Q: What does r2SCAN meta-GGA give for C1 Nb2 [P-3m1, No. 164] (-1% isotropic strain within the (11-20) plane)?
A: The density of states within about 0.2 eV of the Fermi energy is 0.345 states/eV per atom, the mean Fermi speed is 3.372 10⁵ m/s, the energy relative to the unstrained structure is 4.300 meV per atom and the average in-plane normal stress (+ tensile, − compressive) is -4.888 GPa.

Q: What does WC give for Pd1 Pt2 Sb2 [R-3m, No. 166]?
A: The density of states within about 0.2 eV of the Fermi energy is 0.376 states/eV per atom.

Task: estimate the DFT-LDA result for Rh1 Si2 Zn1 [P4/nmm, No. 129].
Answer: density of states within about 0.2 eV of the Fermi energy 0.294 states/eV per atom

Q: What does DFT-LDA give for Cr1 Pt5 [Cmmm, No. 65]?
A: The density of states within about 0.2 eV of the Fermi energy is 1.364 states/eV per atom, the spin polarization near the Fermi level is 41.28 % and the largest local magnetic moment (spin contribution) is 2.491 μ_B.

Q: What does TM give for Au1 Pd1 Zn2 [P4/mmm, No. 123]?
A: The density of states within about 0.2 eV of the Fermi energy is 0.316 states/eV per atom and the mean Fermi speed is 10.02 10⁵ m/s.

Q: What does DFT (PBEsol) give for Mo1 Nb6 [C2/m, No. 12]?
A: The density of states within about 0.2 eV of the Fermi energy is 1.204 states/eV per atom.

Q: What does MS2 give for Cu1 Ge2 P3 [Imm2, No. 44]?
A: The density of states within about 0.2 eV of the Fermi energy is 0.037 states/eV per atom.

Q: What does DFT (PBEsol) give for In2 Lu1 Ni1 [Cmcm, No. 63] (ε_biax = +2.4% in the (001) plane, all other strains zero)?
A: The density of states within about 0.2 eV of the Fermi energy is 0.424 states/eV per atom, the energy relative to the unstrained structure is 13.22 meV per atom and the average in-plane normal stress (+ tensile, − compressive) is 4.433 GPa.

Q: What does r²SCAN+rVV10 give for Hg1 Se1 Sn4 Te4 [I4mm, No. 107]?
A: The density of states within about 0.2 eV of the Fermi energy is 0.256 states/eV per atom.

Q: What does DFT (PBEsol) give for Au2 Li1 P2 Sm1 [P-3m1, No. 164]?
A: The density of states within about 0.2 eV of the Fermi energy is 1.518 states/eV per atom, the spin polarization near the Fermi level is 86.97 % and the largest local magnetic moment (spin contribution) is 5.322 μ_B.

Q: What does WC give for Co1 Ge1 Ti1 [P63mc, No. 186]?
A: The density of states within about 0.2 eV of the Fermi energy is 1.014 states/eV per atom.

Task: estimate the r²SCAN+SOC result for Ag4 Al1 Ca5 [P4/mmm, No. 123] (remark: doubtful).
Answer: density of states within about 0.2 eV of the Fermi energy 0.661 states/eV per atom

Task: estimate the r2SCAN meta-GGA result for TiTaFeCo [F-43m] (-3% biaxial strain in the (001) plane).
Answer: density of states within about 0.2 eV of the Fermi energy 0.613 states/eV per atom, mean Fermi speed 3.358 10⁵ m/s, spin polarization near the Fermi level 61.03 % and largest local magnetic moment (spin contribution) 1.353 μ_B

Q: What does DFT-LDA give for Al1 Au1 Cu2 Mg4 [C2/m, No. 12]?
A: The density of states within about 0.2 eV of the Fermi energy is 0.287 states/eV per atom.

Q: What does SOGGA give for Hf4Ti2SiGe3 [Amm2] (-1.2% uniaxial strain along [100])?
A: The density of states within about 0.2 eV of the Fermi energy is 0.829 states/eV per atom, the energy relative to the unstrained structure is 1.334 meV per atom and the stress along the uniaxial loading direction (positive for tension) is -1.982 GPa.

Task: estimate the r2SCAN meta-GGA result for Au2 Ga1 Mg2 [Immm, No. 71] (ε_biax = +3% in the (010) plane, all other strains zero).
Answer: density of states within about 0.2 eV of the Fermi energy 0.284 states/eV per atom, energy relative to the unstrained structure 17.75 meV per atom and average in-plane normal stress (+ tensile, − compressive) 4.707 GPa

Task: estimate the HSE06 hybrid DFT result for Pt3 Sn1 [Fm-3m, No. 225].
Answer: density of states within about 0.2 eV of the Fermi energy 0.348 states/eV per atom and mean Fermi speed 10.19 10⁵ m/s

Q: What does r2SCAN meta-GGA give for Sc6In2N [Fm-3m] (+3% biaxial strain in the (111) plane, other dimensions held)?
A: The density of states within about 0.2 eV of the Fermi energy is 1.024 states/eV per atom, the energy relative to the unstrained structure is 21.00 meV per atom and the average in-plane normal stress (+ tensile, − compressive) is 5.292 GPa.

Q: What does r2SCAN meta-GGA give for ordered Mg0.8Hg0.2Te [R-3m, No. 166] (pressurized to 2 GPa)?
A: The density of states within about 0.2 eV of the Fermi energy is 0.156 states/eV per atom.

Task: estimate the HSE06+D3(BJ) result for C1 Ta1 Te2 V1 [P3m1, No. 156] (same cell size and shape as VTaCSe2).
Answer: density of states within about 0.2 eV of the Fermi energy 0.199 states/eV per atom

Q: What does HSE06+D3(BJ) give for Hf3 S1 Se1 Te4 [P3m1, No. 156] (-1.6% isotropic strain within the (0001) plane)?
A: The density of states within about 0.2 eV of the Fermi energy is 0.119 states/eV per atom.

Q: What does DFT (PBEsol) give for Ni1 Pd1 Zr4 [I422, No. 97]?
A: The density of states within about 0.2 eV of the Fermi energy is 1.111 states/eV per atom, the G_VRH is 22.02 GPa, the E_Hill is 62.60 GPa, the elastic stiffness constant C11 is 178.8 GPa, the elastic stiffness constant C12 is 134.0 GPa and the elastic stiffness constant C13 is 96.15 GPa.

Task: estimate the r2SCAN meta-GGA result for Bi2 Ni1 Zr6 [P-62m, No. 189].
Answer: density of states within about 0.2 eV of the Fermi energy 0.702 states/eV per atom

Task: estimate the r2SCAN meta-GGA result for Sn1 Zn8 [I4/mmm, No. 139] (same cell size and shape as Cu8Sn).
Answer: density of states within about 0.2 eV of the Fermi energy 0.244 states/eV per atom

Q: What does DFT (PBEsol) give for Rh1 Sn1 [C2/m, No. 12]?
A: The density of states within about 0.2 eV of the Fermi energy is 0.265 states/eV per atom, the mean Fermi speed is 4.439 10⁵ m/s and the total-energy difference E − E_P213 is 59.44 meV per atom.

Task: estimate the DFT (PBEsol) result for In1 Lu2 N1 Sc1 [P4/mmm, No. 123].
Answer: density of states within about 0.2 eV of the Fermi energy 0.406 states/eV per atom, G_VRH 81.56 GPa, E_Hill 195.3 GPa, elastic stiffness constant C11 228.2 GPa, elastic stiffness constant C12 42.21 GPa and elastic stiffness constant C13 53.54 GPa

Q: What does HISS give for Au1 Rh1 Sn1 Ti1 [F-43m, No. 216] (same cell size and shape as TiRhCuSn)?
A: The density of states within about 0.2 eV of the Fermi energy is 0.427 states/eV per atom and the mean Fermi speed is 4.948 10⁵ m/s.

Q: What does r2SCAN meta-GGA give for Cu7 V1 [Fm-3m, No. 225]?
A: The density of states within about 0.2 eV of the Fermi energy is 0.435 states/eV per atom, the spin polarization near the Fermi level is -2.93 % and the largest local magnetic moment (spin contribution) is 2.289 μ_B.

Task: estimate the HSE06 hybrid DFT result for Ba2Pt3CuSn4 [P-4m2] (at 0.5 GPa).
Answer: density of states within about 0.2 eV of the Fermi energy 0.413 states/eV per atom

Task: estimate the DFT (PBEsol) result for Co3 Cu1 Mo3 [R3m, No. 160] (pressurized to 12 GPa).
Answer: density of states within about 0.2 eV of the Fermi energy 1.062 states/eV per atom, spin polarization near the Fermi level -1.45 % and largest local magnetic moment (spin contribution) 0.706 μ_B

Q: What does DFT-LDA give for Ga2 Rh1 [P4/mmm, No. 123] (same cell size and shape as CoGa2)?
A: The density of states within about 0.2 eV of the Fermi energy is 0.381 states/eV per atom and the mean Fermi speed is 8.295 10⁵ m/s.

Q: What does HSE06 hybrid DFT give for Ga1 Ge1 Mn6 [P4/mmm, No. 123] (-1% isotropic strain within the (100) plane)?
A: The density of states within about 0.2 eV of the Fermi energy is 0.343 states/eV per atom, the spin polarization near the Fermi level is 19.95 % and the largest local magnetic moment (spin contribution) is 4.508 μ_B.